LAK predicts that TaVPd2 (P4mm) (remark: doubtful: it includes the strain energy of another functional's geometry) has an enthalpy of mixing ΔH_mix from the P4/nmm end members TaPd and VPd of -8.605 meV atom⁻¹.
PBEsol predicts that MgCdHg2Se4 (P4mm) has a mean atomic volume of 22.4 Å^3/atom.
GFN1-xTB (tight binding) gives a neutral H interstitial in GeSiC (P1) (48-atom cell) a N(E) within ~0.4 eV of E_F of 0.095 states/eV per atom.
PBEsol predicts that Fe substituting for Ru (site 2 of 2) in Mg3RuO6 (R-3) (1 in 4) has a N(E) within ~0.4 eV of E_F of 0.330 states/eV per atom, a spin polarization near the Fermi level of 53.64 %, a total spin magnetic moment of the cell of 8 Bohr magnetons and a largest local magnetic moment (spin contribution) of 2.350 Bohr magnetons.
r²SCAN predicts that the neutral Ta self-interstitial (Ta(i)) in Ba2ScTaO6 (P4/mmm) (30-atom simulation cell, with respect to the elemental phases) (remark: doubtful: two programs disagree under PBEsol) has a defect formation enthalpy ΔH_f of 7.31 eV.
r²SCAN gives ordered Mg1.5Zn1.5La (R3m) a length of lattice vector a of 5.068 angstrom and a lattice parameter c of 24.81 angstrom.
PBEsol predicts that a neutral vacancy on the Pt sublattice (V(Pt)) in FePtNi2 (P4/mmm) (32-atom simulation cell, with respect to the elemental phases) has a defect formation enthalpy ΔH_f of 2.44 eV.
r²SCAN predicts that a Ti2MoCu(110) slab (P4/mmm) (film thickness 8.9 Å) has a theoretical bandgap of 0.00 eV.
HSE06+D3(BJ) gives TaMo3Se4S2Te2 (Cm) (remark: doubtful: it includes the strain energy of another functional's geometry) a ΔH_f of -0.72 eV/atom.
HSE06 gives the (010) surface of RbNa5As2 (Immm) (8.9 Å film) a valence band maximum below the vacuum level of 2.87 eV.
WC gives Y6Ga2O (Fm-3m) a N(E) within ~0.4 eV of E_F of 0.882 states/eV per atom.
PET-OMat-S+D3(BJ) (machine-learned potential) predicts that a neutral vacancy on the As sublattice (V(As)) (3-fold site) in YHfCoAs2 (P6_3mc) (30-atom simulation cell, with respect to the elemental phases) has a defect formation enthalpy ΔH_f of 4.48 eV.
r²SCAN predicts that the (110) surface of Pt2Ni5Ga2 (C2/m) (10.1 Å film) has a work function of 4.93 eV.
HSE06 gives a neutral Mn-on-Zn antisite defect (Mn(Zn)) in MnAgZn (P4/nmm) (24-atom supercell) a N(E) within ~0.4 eV of E_F of 0.274 states/eV per atom, a spin polarization near the Fermi level of -20.72 % and a largest local magnetic moment (spin contribution) of 4.194 Bohr magnetons.
PBEsol gives Zr3TiTa6Si8 (P1) a N(E) within ~0.4 eV of E_F of 0.373 states/eV per atom and an enthalpy of mixing ΔH_mix from the P21/c end members Ti2Ta3Si4 and Zr2Ta3Si4 of 2.770 meV atom⁻¹.
AK13 predicts that a Se substitutional on Ge (Se(Ge)) in ilmenite-type zinc metagermanate (1/8 substitution) has a theoretical width of the largest electronic gap close to E_F of 2.626 eV and a theoretical HOMO-LUMO gap of 2.626 eV.
PET-MAD-S 1.6 (machine-learned potential) predicts that YSc2In2N5 (R3m) has a stiffness matrix element C44 of 106.0 GPa and a VRH Poisson's ratio of 0.229.
HSE06+D3(BJ) gives TiSe2 (C2/m) a N(E) within ~0.4 eV of E_F of 0.140 states/eV per atom.
BEEF-vdW predicts that a Ni substitutional on Zn (Ni(Zn)) in Sr3Pt7Zn2 (C2/m) (1/6 substitution) has a N(E) within ~0.4 eV of E_F of 0.518 states/eV per atom.
HSE06 predicts that a Ni substitutional on Cu (Ni(Cu)) in Y2Rh3Cu (R-3m) (1/4 substitution) has a ΔE_sub of -0.11 eV.
PBEsol predicts that Ta3NbNi4Si4 (Pm) has a mean atomic volume of 13.2 Å^3/atom.
HSE06 gives Ga substituting for Ge (site 4 of 5) in SnGe5SeTe5 (P1) (1 in 10) a theoretical width of the largest electronic gap close to E_F of 0.435 eV and a theoretical HOMO-LUMO gap of 0.000 eV.
HSE06 gives a NbRuCu(110) slab (I4mm) (film thickness 6.8 Å) (remark: doubtful: it includes the strain energy of another functional's geometry) a specific surface energy of 2.30 J/m2.
MS-PBEl gives a La6AlTe2(10-10) slab (P-62m) (film thickness 22.4 Å) (remark: doubtful: it includes the strain energy of another functional's geometry) a specific surface energy of 0.60 J/m2.
LDA gives a neutral Zr-on-Te antisite defect (Zr(Te)) (site 2 of 2) in Zr2Te (C2/m) (supercell of 36 atoms, under zirconium-rich conditions) (remark: doubtful: it includes the strain energy of another functional's geometry) a defect formation enthalpy ΔH_f of 2.11 eV.
r²SCAN gives WCo2Ni (I4/mmm) a N(E) within ~0.4 eV of E_F of 1.059 states/eV per atom, a Hill shear modulus of 134.5 GPa, a VRH-averaged elastic modulus E of 350.1 GPa, a stiffness matrix element C11 of 402.0 GPa, a stiffness matrix element C12 of 238.5 GPa and a stiffness matrix element C13 of 236.3 GPa.
r²SCAN predicts that a Pt substitutional on Ni (Pt(Ni)) in YbNi2Si2 (I4/mmm) (1/10 substitution) has a length of lattice vector a of 3.938 angstrom, a lattice parameter c of 9.603 angstrom, a ⟨d⟩ from the doped site to its 4 NNs of 2.399 angstrom and a change in cell volume per atom of 1.624 %.
r²SCAN gives Y4Ni6TlInGe8 (I-42m) (remark: doubtful: the k-mesh, or the interpolation on it, may be too coarse) a length of lattice vector a of 5.788 angstrom and a lattice parameter c of 20.61 angstrom.
HSE06 predicts that ScZrIrAg (F-43m) has a N(E) within ~0.4 eV of E_F of 0.573 states/eV per atom.
LDA gives an In2Al3P3As2(010) slab (Imm2) (film thickness 8.1 Å) (remark: doubtful: it includes the strain energy of another functional's geometry) a specific surface energy of 0.88 J/m2.
r²SCAN gives the (110) surface of Hf2FeCu (P4/mmm) (4.4 Å film) a specific surface energy of 1.87 J/m2.
When Mg2GeO4 (spinel, Fd-3m) is measured, the optical gap is 5.1 eV (film, spectroscopic ellipsometry). r2SCAN+rVV10 gives Cu substituting for Ge in Mg2GeO4 (Fd-3m) (25% Cu) a theoretical width of the largest electronic gap close to E_F of 2.950 eV and a theoretical HOMO-LUMO gap of 0.253 eV.